First-principles data

tetragonal Au₂Zn₂Sn (space group I4/mmm) / r²SCAN / ε_2 at 0.5 eV excluding the intraband (Drude) term 78 / ε_2 at 0.75 eV excluding the intraband (Drude) term 77 / ε_2 at 1 eV excluding the intraband (Drude) term 61 / ε_2 at 1.25 eV excluding the intraband (Drude) term 48 / ε_2 at 1.5 eV excluding the intraband (Drude) term 31 / ε_2 at 2 eV excluding the intraband (Drude) term 19
triclinic C₁₅H₁₀N₄O₂ (space group P-1) / r2SCAN+rVV10 / 2p orbital population per C atom (occupied states) 2.7 / mean energy of the filled carbon 2p states measured from the valence band edge -4.82 eV / 1s orbital population per H atom (occupied states) 0.7 / mean energy of the filled hydrogen 1s states measured from the valence band edge -5.52 eV / 2p orbital population per O atom (occupied states) 4.6 / mean energy of the filled oxygen 2p states measured from the valence band edge -3.31 eV
Heusler Rh₂MnSi / r²SCAN / Re ε_r at 633 nm wavelength 4.9 / imaginary part of the dielectric function at 633 nm 16
monoclinic Al₂TiI₄Br₄ (space group C2/m) / r2SCAN+U+rVV10 / spacing between the uppermost valence band and the next one of like spin 0.08 eV